DFT results

Task: estimate the r²SCAN result for AsIr16O48Y7 [Cm].
Answer: shear modulus 59 GPa and Young's modulus of elasticity 157 GPa

Task: estimate the r²SCAN result for N7Sc4Ti3 [R-3].
Answer: total magnetic moment per atom 0.00 μB/atom

Task: estimate the r²SCAN result for N10Sc8W(1 0 -1) surface [C2/m].
Answer: surface energy 1.36 J/m^2

Q: What does r²SCAN give for Ga8Ge8Hf7W [Pm]?
A: The total magnetic moment per atom is 0.00 μB/atom.

Q: What does HSE06 give for CsBa2Mo2ReO12 [C2/c]?
A: The computed direct gap Eg^dir is 4.71 eV.

Q: What does r²SCAN give for CsSc8Te10 [Pmm2]?
A: The shear modulus is 17 GPa and the Young's modulus of elasticity is 43 GPa.

Q: What does r²SCAN give for La12MgSi5 [Immm]?
A: The surface energy γ of the lowest-energy face in its most stable termination is 0.67 J/m^2, the Φ (lowest-energy face, lowest-energy termination) is 2.85 eV and the plan-view Si share of the lowest-surface-energy plane is 16 %.

Task: estimate the r²SCAN result for Ba4Ni3O10 [Cmce].
Answer: E_form -2.02 eV atom⁻¹